First-principles data

At the r2SCAN level, Mn₂ScB₂ (#139) shows a volumetric mass density of 5.32 g cm⁻³, an energy relative to competing phases of 55 meV atom⁻¹, a crystal binding energy relative to isolated atoms of 5.05 eV per atom and a D(E_F) of 0.39 per eV per atom.

According to r2SCAN, MoTa₄As₄ (#87) has a volumetric mass density of 11.32 g cm⁻³, an energy relative to competing phases of -12 meV atom⁻¹, a crystal binding energy relative to isolated atoms of 6.01 eV per atom and a D(E_F) of 0.30 per eV per atom.

At the r2SCAN level, tetragonal Ni₂BaAs₂ (#139) shows a volumetric mass density of 6.70 g cm⁻³, an energy relative to competing phases of -7 meV atom⁻¹, a crystal binding energy relative to isolated atoms of 4.15 eV per atom and a D(E_F) of 0.70 per eV per atom.

At the r2SCAN+U level, pyrochlore yttrium dititanate shows a volumetric mass density of 4.97 g cm⁻³. In the lab, Y2Ti2O7 (Fd-3m) shows a density of 5030 kg/m³.

At the r2SCAN level, LuFeC2 (Amm2) shows a volumetric mass density of 9.16 g cm⁻³, an energy relative to competing phases of 48 meV atom⁻¹, a crystal binding energy relative to isolated atoms of 6.32 eV per atom and a D(E_F) of 0.41 per eV per atom.

According to r2SCAN, Y2TeSe (R3m) has a volumetric mass density of 6.00 g cm⁻³, an energy relative to competing phases of 15 meV atom⁻¹, a crystal binding energy relative to isolated atoms of 5.07 eV per atom and a D(E_F) of 0.10 per eV per atom.

According to r2SCAN, D022 Pd₃V has a volumetric mass density of 10.60 g cm⁻³, an energy relative to competing phases of -9 meV atom⁻¹, a crystal binding energy relative to isolated atoms of 4.52 eV per atom and a D(E_F) of 0.72 per eV per atom.

According to r2SCAN+rVV10, WRbOBr₄ (#5) has a volumetric mass density of 5.20 g cm⁻³, an energy relative to competing phases of 1 meV atom⁻¹ and a crystal binding energy relative to isolated atoms of 3.94 eV per atom.

At the r2SCAN level, WV (#65) shows a volumetric mass density of 13.36 g cm⁻³, an energy relative to competing phases of 14 meV atom⁻¹, a crystal binding energy relative to isolated atoms of 6.39 eV per atom and a D(E_F) of 0.94 per eV per atom.

According to r2SCAN, Hf₄PdCa₂₃O₃₂ (#65) has a volumetric mass density of 4.35 g cm⁻³, an energy relative to competing phases of 35 meV atom⁻¹ and a crystal binding energy relative to isolated atoms of 6.05 eV per atom.

According to r2SCAN, magnesium fluorotitanate (#148) has a volumetric mass density of 2.93 g cm⁻³, an energy relative to competing phases of -63 meV atom⁻¹ and a crystal binding energy relative to isolated atoms of 5.22 eV per atom.

At the r2SCAN level, SnPt₂₄Ca₇O₄₈ (#65) shows a volumetric mass density of 10.18 g cm⁻³, an energy relative to competing phases of 24 meV atom⁻¹, a crystal binding energy relative to isolated atoms of 4.81 eV per atom and a D(E_F) of 0.20 per eV per atom.